DFT results

rev-vdW-DF2 run on S adatom on clean NiAl(110), coverage 1.08 per nm² finished: closest bonding distance of adsorbate S to surface Ni = 2.27 Å
rev-vdW-DF2 run on BuSH adsorbed on bare NiSi(010), in the setting Pnma, whose b is the shortest axis, coverage 0.89 per nm², intact (remark: may include a relaxation of the slab itself; the thin slab distorts; the surface is metastable, as it has a lower form; at best metastable, as a reacted form is lower in r2SCAN+rVV10) finished: closest bonding distance of adsorbate S to surface Ni = 2.28 Å